Simulation summary

sliding parallel H-MoTe2 bilayer (initial stacking AbA BcB, final stacking AbA CaC), under a vertical pressure of 2 GPa, sites lettered from the bottom, anions in capitals; r2SCAN+rVV10 (remark: not checked against measurements); second-order 2D elastic constant C11 of a single sheet 90.9 N/m; second-order 2D elastic constant C12 of a single sheet 20.8 N/m
monolayer α-In2Se3 (tetrahedral side down) sliding over monolayer α-In2Se3 (tetrahedral side up) from the AcBbA BcCaB to the AcBbA CaAbC configuration, at -2% biaxial strain, sites lettered from the bottom, anions in capitals; LDA (remark: not checked against measurements); second-order 2D elastic constant C11 of a single sheet 81.7 N/m; second-order 2D elastic constant C12 of a single sheet 34.3 N/m
bilayer MoS2 (0° twist, sliding from AbA BcB to AbA CaC), under a vertical pressure of 8 GPa, sites lettered from the bottom, anions in capitals; r2SCAN+rVV10 (remark: not checked against measurements); second-order 2D elastic constant C11 of a single sheet 144.5 N/m; second-order 2D elastic constant C12 of a single sheet 36.0 N/m
parallel InSe homobilayer undergoing a sliding-induced stacking transition from AbbA BccB to AbbA CaaC, at +1% biaxial strain, sites lettered from the bottom, anions in capitals; LDA (remark: not checked against measurements); second-order 2D elastic constant C11 of a single sheet 54.0 N/m; second-order 2D elastic constant C12 of a single sheet 14.4 N/m
bilayer WS2 (0° twist, sliding from AbA BcB to AbA CaC), at +4% biaxial strain, sites lettered from the bottom, anions in capitals; LDA (remark: not checked against measurements); second-order 2D elastic constant C11 of a single sheet 118.3 N/m; second-order 2D elastic constant C12 of a single sheet 25.5 N/m
0°-aligned BN bilayer undergoing interlayer slip from Ab-Bc to Ab-Ca stacking, at -1% biaxial strain, sites lettered from the bottom, anions in capitals; LDA (remark: not checked against measurements); second-order 2D elastic constant C11 of a single sheet 318.5 N/m; second-order 2D elastic constant C12 of a single sheet 84.0 N/m
bilayer WSe2 (0° twist, sliding from AbA BcB to AbA CaC), under a vertical pressure of 0.5 GPa, sites lettered from the bottom, anions in capitals; r2SCAN+rVV10 (remark: not checked against measurements); second-order 2D elastic constant C11 of a single sheet 132.2 N/m; second-order 2D elastic constant C12 of a single sheet 25.9 N/m
AP-stacked bilayer PtSe2 along the sliding path from AbC AcB to AbC BaC, under a vertical pressure of 1 GPa, sites lettered from the bottom, anions in capitals; LDA (remark: not checked against measurements); second-order 2D elastic constant C11 of a single sheet 75.3 N/m; second-order 2D elastic constant C12 of a single sheet 20.8 N/m
an antiparallel bilayer of HfSe2 sliding from AbC AcB to AbC BaC stacking, at +4% biaxial strain, sites lettered from the bottom, anions in capitals; LDA (remark: not checked against measurements); second-order 2D elastic constant C11 of a single sheet 58.7 N/m; second-order 2D elastic constant C12 of a single sheet 5.7 N/m